Crystal; Space group; System; Method; Remark; Result
Co2 La3 Y1; C2/m; -; DFT (r2SCAN); -; field gradient's asymmetry (Y) 0.25
double perovskite Sr2InOsO6; -; -; DFT (r2SCAN); -; "field gradient Vzz (Os) 1.05 ×10²¹ V/m²; field gradient's asymmetry (Os) 0.69; quadrupole coupling size (Os) 21.8 MHz; highest NQR line (Os) 11.8 MHz"
Fe1 Ru1 Ti1 V1; P4mm; -; r²SCAN + SOC; -; "orbital moments (spins along a, Fe) 0.033 μB; orbital moments (spins along a, Ru) 0.010 μB"
amorphous ZrO2; -; interstitial Pt, mean over sites; hybrid DFT (HSE06); "this method missed its lab check; a learned potential made the glass"; "vertical level above valence band (charge +3 to +2) 2.26 eV; vertical level below conduction band (charge +3 to +2) 2.95 eV; vertical level above valence band (charge +2 to +1) 4.72 eV; vertical level below conduction band (charge +2 to +1) 0.50 eV"
N5 Si3 Y1; P212121; -; DFT (r2SCAN); -; "refractive indices for light polarised (along a) 2.200; refractive indices for light polarised (along b) 2.200; refractive indices for light polarised (along c) 2.192"
Cs1 S8 V4; C2; -; r²SCAN shifted to the HSE06 gap; -; "refractive index at long wavelengths 3.44; electronic permittivity 12.4; refractive index at 589 nm 2.32; birefringence at long wavelengths 1.837; birefringence at 589 nm 0.468; onset of direct absorption at 1 per μm 0.61 eV"
MgPtGe2; Cmcm; -; DFT (r2SCAN); -; "field gradient Vzz (Pt) -2.09 ×10²¹ V/m²; field gradient's asymmetry (Pt) 0.65"
Cl8 Tl1 V2; C2/m; -; hybrid DFT (HSE06); -; sizes of the largest moments within atomic spheres (V) 1.69 μB
Cr1 La1 Si3; P63/mmc; -; r²SCAN + SOC; -; "orbital moments (spins along c, La) -0.007 μB; orbital moments (spins along c, Cr) 0.002 μB; orbital moments (spins along a, Cr) 0.004 μB"
GaN/In0.375Al0.625N on ZnO(0001); -; -; HSE06 + SOC; the electron barrier from the first layer into the second missed its lab check; electron barrier from the first layer into the second -0.333 eV
a-Al2O3/Ge7Sn gate stack; -; -; DFT (r2SCAN); "a learned potential made the glass; this method failed its lab check"; "insulator density 3.015 g/cm³; insulator's optical permittivity 2.713"
Hf3 O8 Sn1; P2; substitutional promethium on the hafnium site, site 1c at 0.5 0.5 0; r²SCAN with HSE06 band edges; -; relaxation energy (electron capture at charge 0) 1.19 eV
Au1 C2 Hf4 Si1; P-6m2; -; DFT (r2SCAN); -; field gradient Vzz (C) 0.10 ×10²¹ V/m²
CuZn2GaTe4; I-42m; -; r²SCAN+rVV10 and r²SCAN; -; hole polaron mass 0.47 m_e
Bi3AsS3; P21/m; electrons; HSE06 + SOC; -; Seebeck coefficient at 900 K (doping 1e+18 per cm³) 8 μV/K
lithium iridate (Li2IrO3); C2/c; -; DFT (r2SCAN); -; elastic constant (C46) -16.6 GPa